Simulation summary

| compound | space group | method | minimum vertical band gap from one-shot GW with spin-orbit coupling [eV] | smallest vertical gap minus band gap by single-shot GW including spin-orbit effects [eV] |
|---|---|---|---|---|
| tetragonal Hf2SrBaO6 | I-42m | G0W0@r²SCAN (with r²SCAN's spin-orbit coupling added) | 6.01 | 0.02 |
| zinc-blende ZnS | F-43m | G0W0@r²SCAN (with r²SCAN's spin-orbit coupling added) | 3.72 | 0.00 |